Formula, Space group, Case, Method, Remark, Substitution energy [eV]
In7 Zn1, Fm3̄m, "magnesium atom occupying a zinc lattice site (MgZn), site fraction 1/4", MS1, doubtful: it includes the strain energy of another functional's geometry, -0.9
Np1 Si2, C2/c, "niobium atom occupying a neptunium lattice site (NbNp), site fraction 1/8", DFT (PBEsol), -, 0.7
P2 Sc1 Zr1, P4/mmm, "antimony atom occupying a phosphorus lattice site (SbP) (next to 2 Sc and 4 Zr), site fraction 1/16", HSE06 hybrid DFT, doubtful: it includes the strain energy of another functional's geometry, 2.0
Sc3 Te4, Cmmm, "chlorine atom occupying a tellurium lattice site (ClTe) (5-fold site), site fraction 1/16", SG4, doubtful: it includes the strain energy of another functional's geometry, -0.1
Chevrel-phase Mo₃Te₄, -, "iodine atom occupying a tellurium lattice site (ITe) (3-fold site), site fraction 1/16", r2SCAN meta-GGA, -, -0.4
Sr3Ag2Zn2P4, P-3m1, "Si substituting for P (4-fold site), 1 in 16", vdW-DF-C09, doubtful: it includes the strain energy of another functional's geometry, 1.4
CdHgZnS3, Pmm2, "In substituting for Zn (site 2 of 2), 1 in 4", r²SCAN+D3(BJ)-ATM, -, 1.1
NaScPb2O6, R3, "In substituting for Pb (site 1 of 2), 1 in 6", DFT-LDA, doubtful: it includes the strain energy of another functional's geometry, 0.2
D022 VAl₃, -, "ruthenium atom occupying an aluminum lattice site (Ru(Al)) (site 2 of 2), site fraction 1/27", HSE06 hybrid DFT, -, 1.0
D024 TiPt₃, P6₃/mmc, "antimony atom occupying a platinum lattice site (SbPt) (site 1 of 2), site fraction 1/24", r²SCAN+SOC, -, 2.1
Mg9InGa2, P4/mmm, "Si substituting for Ga, 1 in 8", r²SCAN-L, doubtful: it includes the strain energy of another functional's geometry, 0.5
C1 N3 Zr4, P4/mmm, "germanium atom occupying a carbon lattice site (GeC), site fraction 1/4", HSE06 hybrid DFT, -, 4.3
Ir3 Mo1, P6₃/mmc, "chromium atom occupying an iridium lattice site (CrIr), site fraction 1/18", r2SCAN meta-GGA, -, 0.3
Sb3 Ti2 Zr3, P6₃/mcm, "vanadium atom occupying a titanium lattice site, site fraction 1/8", DFT (PBEsol), -, 0.9
Al5 Ga3 N4 P4, Pm, "germanium atom occupying a gallium lattice site (GeGa) (next to 3 N and 1 P), site fraction 1/6", GAM, doubtful: the cell isn't fully relaxed, 1.2
beta-PdCu, -, "silicon atom occupying a palladium lattice site (SiPd), site fraction 1/16", optPBE-vdW, doubtful: it includes the strain energy of another functional's geometry, -0.3